Ti2CoAl3 (R-3m), at 2 GPa
functional: DFT (LDA)
calculated VBM–CBM gap: 0.0 eV

Hf2Mo (I4/mmm), on the lattice of Ti2Mo
functional: r2SCAN+SOC
calculated VBM–CBM gap: 0.0 eV

hexagonal YZrCu2Al2 (No. 187)
functional: r2SCAN+SOC
calculated VBM–CBM gap: 0.0 eV

tetragonal Mg5Co (No. 123)
functional: hybrid DFT (HSE06)
calculated VBM–CBM gap: 0.0 eV

tetragonal Ba2BeN2 (No. 139)
functional: DD-RSH-CAM+SOC
calculated VBM–CBM gap: 2.0 eV

tetragonal V3Al (No. 123), -0.8% biaxial strain in the (100) plane
functional: r2SCAN-L
calculated VBM–CBM gap: 0.0 eV
experiment: unstrained V3Al (phase not stated): band gap = 0 eV (a metal, no gap)

TaNb5 (Cmmm), on the lattice of TaMo5
functional: HISS
calculated VBM–CBM gap: 0.0 eV

trigonal RaMgPH (No. 156)
functional: AK13
calculated VBM–CBM gap: 3.2 eV

rhombohedral SnZn3Se2Te2 (No. 160)
functional: HISS
calculated VBM–CBM gap: 1.3 eV

rhombohedral Sb (R-3m), +3% biaxial strain in the (10-10) plane
functional: HSE12s
calculated VBM–CBM gap: 0.0 eV
experiment: unstrained Sb (amorphous): band gap = 0.1 eV

tetragonal In2GaAlN4 (No. 111), -1% biaxial strain in the (001) plane
functional: hybrid DFT (HSE06)
calculated VBM–CBM gap: 1.9 eV

monoclinic Ta3CuAl2 (No. 10)
functional: hybrid DFT (HSE06)
calculated VBM–CBM gap: 0.0 eV

hexagonal Ti2MoS4Se2 (No. 187)
functional: HSE06+D3(BJ)
calculated VBM–CBM gap: 0.0 eV

trigonal HfTiGe2C4 (No. 156), on the lattice of HfTiSi2C4
functional: DD-PBE0
calculated VBM–CBM gap: 1.7 eV

monoclinic Ga3AlAsSb2P (No. 6)
functional: DFT (r2SCAN)
calculated VBM–CBM gap: 0.6 eV

orthorhombic NbRuIrCo (No. 47), -0.8% biaxial strain in the (001) plane
functional: DFT (r2SCAN)
calculated VBM–CBM gap: 0.0 eV